PBEsol on HSE06 geometries run on diamond (carbon), substitutional N next to substitutional S (N_C–S_C), charge +2, spin 1/2, about C3v symmetry, nucleus: C with 4 C at 1.52 to 1.55 Å, 2.3 Å from the atom with the most spin, mean of 3 alike finished: isotropic ¹³C hyperfine coupling constant = 8.02 MHz, axial component b of the carbon-13 hyperfine tensor (A∥ = a + 2b) = 1.49 MHz, local spin population from Voronoi analysis = 0.011 electrons